First-principles data

formula  system  functional  remark  A_iso(¹¹⁵In) [MHz]  ¹¹⁵In HFCC (smallest-magnitude principal component) [MHz]  second-strongest principal hyperfine coupling to the indium-115 nucleus [MHz]  largest-magnitude eigenvalue of the In-115 hyperfine matrix [MHz]
a-InGaZnO4 at a low density of 5.24 g/cm³  In atom (neighbours O at 2.00, 2.06, 2.11 and 2.14 Å; nearest metal Zn at 2.91 Å; 2.48 Å from the defect) at an O vacancy (charge +1; the missing O was bonded to 2 In and 1 Zn; nearest metals Zn at 1.9 Å, In at 2.3 Å, In at 2.5 Å, Ga at 3.1 Å and Ga at 3.8 Å)  r2SCAN  not checked against measurements; a learned potential made the glass; this method's Ga and In couplings were 30 to 70% too small in two measured radicals; the isotropic part lacks core polarization; this form is never the stable one in HSE06  86.0  82.0  83.0  93.0